HISS gives interstitial H near the interface of orthorhombic Hf0.5Zr0.5O2(100) on amorphous Al2O3 (3.5 Å into the amorphous Al2O3 from interface 1, bonded to 1 O at charge +1, bonded to 2 Al at charge -1) (remark: one site in one model; shallow levels aren't counted; its depth differs with its charge) a most stable charge state for EF at the valence band maximum of orthorhombic Hf0.5Zr0.5O2 of 1 e and a stable charge q for EF at the CBM of orthorhombic Hf0.5Zr0.5O2 of -1 e.